Computed values

DFT (r2SCAN) predicts that the (1 0 1) facet of SrAgGa₆ (P4/mmm) (terminated by a half layer of Sr, with Ga beneath) has a work function of 3.50 eV.
DFT (r2SCAN) predicts that a random solid solution of FeₓV₁₋ₓPd₃ (x = 0.5) (Pm3̄m) has a formation energy of -0.22 eV/atom.
r2SCAN+rVV10 with HSE06 band edges predicts that lithium on the magnesium site in BaMg₂P₂ (P3̄m1) (remark: further charges may be stable) has a transition level above valence band (0/-1) of 0.26 eV and a transition level below conduction band (0/-1) of 1.53 eV.
r2SCAN with HSE06 band edges predicts that K on Ba's site in Ba2Ge (Pnma) (site 4c at 0.02 0.25 0.17, in the growth that favours it most) has a formation energy with Fermi level in mid gap of 0.41 eV.
r2SCAN+rVV10 with HSE06 band edges gives chromium on the cadmium site in HgCd₂Te₂Se (Cmc2₁) a unpaired electrons (charge +1) of 3 and a unpaired electrons (charge 0) of 4.
hybrid DFT (HSE06) predicts that the (1 1 2) facet of MgB₂C₂ (Cmce) (terminated by a half layer of B₄C₂, with C beneath, from the bulk band edges) has an ionization energy of 4.76 eV.
hybrid DFT (HSE06) predicts that C on Si's site in zinc-blende SiGe (F-43m) (an ordered alloy) (remark: C_Si(0) can rearrange into a lower defect) has a net spin moment (charge 0) of 0 μB.
DFT (r2SCAN) gives a neutral copper vacancy in orthorhombic copper germanide (2a site (0.25, 0.25, 0.16), Cu-rich conditions) a formation energy of 0.37 eV.
DFT (r2SCAN) gives a neutral rhodium vacancy in Sc₄Rh₇Ge₆ (Im3̄m) (under rhodium-rich conditions, 12d position at fractional coordinates 0.25, 0, 0.5) a formation energy of 2.20 eV.
DFT (r2SCAN) gives the (101) surface of CrN (Immm) (ending in N over Cr, from the bulk band edges) an ionization energy of 5.83 eV.
DFT (r2SCAN) gives fluorine on the nitrogen site next to cadmium on the gallium site in wurtzite gallium nitride (P6₃mc) a metastable transition level above valence band (0/-1) of 2.30 eV.
r2SCAN+rVV10 with HSE06 band edges gives a tellurium vacancy in ScSbTe₃ (Pnma) (4c site (0.29, 0.25, 0.21)) (remark: further charges may be stable) a transition level above valence band (+2/0) of 0.19 eV, a transition level below conduction band (+2/0) of 0.96 eV, a transition level above valence band (0/-1) of 0.55 eV, a transition level below conduction band (0/-1) of 0.61 eV, a transition level above valence band (-1/-2) of 0.82 eV and a transition level below conduction band (-1/-2) of 0.34 eV.